DFT results

## triclinic CuAg₃Ge₂S₆ (P1, triclinic)
r²SCAN results
mixing energy relative to Cu₂GeS₃ and Ag₂GeS₃ in the Imm2 structure: 6.591 meV per atom